Computed values

Calculations on AlB2-type lutetium diboride with rev-vdW-DF2 yield a density of states within about 0.4 eV of the Fermi level of 0.282 states/eV per atom.
Calculations on a neutral W vacancy in Ta2WC3 (P21/m) (24-atom cell) with PBE yield a density of states within about 0.4 eV of the Fermi level of 0.290 states/eV per atom.
With PBE, we obtain for the neutral V_Fe defect (9-fold site) in tetragonal diiron arsenide (supercell size: 24 atoms) a density of states within about 0.4 eV of the Fermi level of 0.927 states/eV per atom, a spin polarisation near the Fermi level of -48.61 %, a net spin moment of the cell of 24.73 μB and a largest spin moment on one atom of 2.654 μB.
Calculations on the Mo_Ti defect (site 1 of 2) in HfTi2CN2 (Imm2) (1 out of 10) with PBEsol yield a density of states within about 0.4 eV of the Fermi level of 0.334 states/eV per atom.
Calculations on Ga substituting for Si in NbWCSi (Pmm2) (1 in 8) with PBE yield a density of states within about 0.4 eV of the Fermi level of 0.437 states/eV per atom.
Calculations on the neutral P_Co defect in CoP3 (cobalt triphosphide) (Im-3) (supercell size: 32 atoms) with LAK (remark: doubtful) yield a density of states within about 0.4 eV of the Fermi level of 0.223 states/eV per atom.
With PW91, we obtain for PbVSe3 (P63/mmc) a density of states within about 0.4 eV of the Fermi level of 0.746 states/eV per atom.
Calculations on Ti2ZrHf2N5 (Imm2) with r2SCAN+rVV10 yield a density of states within about 0.4 eV of the Fermi level of 0.363 states/eV per atom.
Calculations on the Ge_Al defect in AlGaNP (R3m) (1 out of 7) with r2SCAN yield a density of states within about 0.4 eV of the Fermi level of 0.098 states/eV per atom.
Calculations on the neutral V_O defect (site 4 of 4) in MoRe3O12 (P4/mmm) (supercell size: 32 atoms) with r2SCAN yield a density of states within about 0.4 eV of the Fermi level of 0.253 states/eV per atom.
With PBEsol, we obtain for the neutral V_Si defect (site 3 of 8) in TaTi2HfSi8 (Pm) (supercell size: 24 atoms) a density of states within about 0.4 eV of the Fermi level of 0.304 states/eV per atom.
Calculations on the Pt_Pd defect in fcc palladium (1 out of 27) with PBEsol (remark: doubtful) yield a density of states within about 0.4 eV of the Fermi level of 1.647 states/eV per atom.
With r2SCAN, we obtain for Pt12Pd2Au (C2/m) (remark: doubtful) a density of states within about 0.4 eV of the Fermi level of 1.402 states/eV per atom.
Calculations on the Sn_Ti defect (site 2 of 2) in Ti4Zr3N7 (Immm) (25% Sn substitution) with PBEsol yield a density of states within about 0.4 eV of the Fermi level of 0.376 states/eV per atom.
With revTPSS, we obtain for Ru3YSi2 (P6/mmm) a density of states within about 0.4 eV of the Fermi level of 0.801 states/eV per atom.
With PBEsol, we obtain for NaLiBaCa5N2 (Amm2) a density of states within about 0.4 eV of the Fermi level of 0.608 states/eV per atom and an energy of mixing from NaLiBa6N2 and NaLiCa6N2 in the P-6m2 structure of 11.33 meV/atom.
Calculations on VNbCN (P3m1) with PBEsol yield a density of states within about 0.4 eV of the Fermi level of 0.496 states/eV per atom.
Calculations on the Ni_Al defect in AlMn2V (Fm-3m) (25% Ni substitution) with PBEsol (remark: doubtful) yield a density of states within about 0.4 eV of the Fermi level of 0.776 states/eV per atom, a spin polarisation near the Fermi level of -50.84 %, a net spin moment of the cell of 10.65 μB and a largest spin moment on one atom of 1.588 μB.
Calculations on the O_C defect (site 1 of 4) in NbTa4HfC6 (P2/m) (1 out of 12) with vdW-DF yield a density of states within about 0.4 eV of the Fermi level of 0.289 states/eV per atom.
With PBE, we obtain for the neutral V_Ti defect in W4TiHf (F-43m) (supercell size: 24 atoms) a density of states within about 0.4 eV of the Fermi level of 0.742 states/eV per atom.
With LDA, we obtain for TiCdH3F3 (Pmmm) a density of states within about 0.4 eV of the Fermi level of 0.175 states/eV per atom and a largest spin moment on one atom of 0.007 μB.
With LDA, we obtain for the neutral O_i defect in WGeSi (P4/nmm) (supercell size: 24 atoms) a density of states within about 0.4 eV of the Fermi level of 0.339 states/eV per atom.
Calculations on Mo substituting for Nb in TaNbC2 (R-3m) (1 in 7) with AM05 yield a density of states within about 0.4 eV of the Fermi level of 0.339 states/eV per atom.
Calculations on YCo2Ge2 (I4/mmm) with LAK yield a density of states within about 0.4 eV of the Fermi level of 0.472 states/eV per atom.
With PBEsol, we obtain for the neutral V_Ta defect in Co2TaZr2Si3 (Cmc21) (supercell size: 48 atoms) a density of states within about 0.4 eV of the Fermi level of 0.680 states/eV per atom.
Calculations on the neutral V_Sn defect in SnFe3 (Fm-3m) (supercell size: 32 atoms) with r2SCAN yield a density of states within about 0.4 eV of the Fermi level of 0.486 states/eV per atom, a spin polarisation near the Fermi level of -32.58 %, a net spin moment of the cell of 61.85 μB and a largest spin moment on one atom of 2.957 μB.
With rev-vdW-DF2, we obtain for a neutral Te vacancy (next to 3 Cr) in MoCrTe4 (P-6m2) (24-atom cell) a density of states within about 0.4 eV of the Fermi level of 0.344 states/eV per atom, a spin polarisation near the Fermi level of 37.05 %, a net spin moment of the cell of 8.017 μB and a largest spin moment on one atom of 2.499 μB.
Calculations on the neutral Ag_W defect (site 2 of 2) in AgW3 (P2/m) (supercell size: 24 atoms) with PBEsol yield a density of states within about 0.4 eV of the Fermi level of 0.632 states/eV per atom.
With PBE, we obtain for the neutral Si_Ge defect (next to 3 Ge and 1 Pb) in PbSiGe2 (P3m1) (supercell size: 32 atoms) (remark: doubtful) a density of states within about 0.4 eV of the Fermi level of 0.121 states/eV per atom.
With r2SCAN, we obtain for CrTiN2 (P4/mmm) a density of states within about 0.4 eV of the Fermi level of 0.315 states/eV per atom, a spin polarisation near the Fermi level of -17.18 % and a largest spin moment on one atom of 2.674 μB.
With WC, we obtain for the neutral Si_Mo defect in MoWSi4 (P4/mmm) (supercell size: 24 atoms) a density of states within about 0.4 eV of the Fermi level of 0.275 states/eV per atom.
Calculations on GaInPSb (P3m1) with rSCAN yield a density of states within about 0.4 eV of the Fermi level of 0.145 states/eV per atom.